Simulation summary

| formula | space group | theory | small-sphere absorption in water over the 400–700 nm range [μm²/μm³] | small-sphere absorption in water over the 700–1350 nm range [μm²/μm³] |
|---|---|---|---|---|
| Ca2PtIn | Amm2 | DFT (r2SCAN) | 29 | 7.5 |